Simulation summary

DFT-HSE06 run on a Ge vacancy near the interface of SiO2 on relaxed Si0.75Ge0.25(001), 7.9 Å into the Si0.75Ge0.25 from interface 1, at a site bonded to 1 Ge + 3 Si (remark: one site in one model; one charge is only metastable; this method missed its lab check) finished: defect transition level (+2/+1) above EV of Si0.75Ge0.25 = -0.32 eV, energy from the +2/+1 defect transition level up to the Si0.75Ge0.25 CBM = 1.33 eV, (+2/+1) charge transition level above the a-SiO2 VBM = 3.84 eV, (+2/+1) charge transition level below the CBM of amorphous SiO2 = 3.63 eV